First-principles data

[MACE-MPA-0 (machine-learned potential)] CoIr (space group R-3m, #166), under uniaxial strain of +2.4% in the [0001] direction: volume = 13.2 Å³/atom
[r²SCAN] CdZnTe2 (space group R3m): volume = 31.8 Å³/atom
[GGA-PBE] TiRb3F7 (space group P4/mbm, #127), -0.5% equibiaxial strain in (001): strain normal to the (001) plane = 0.400 %
[GGA-PBEsol] In4Co3Au (space group P3m1, #156): volume = 17.6 Å³/atom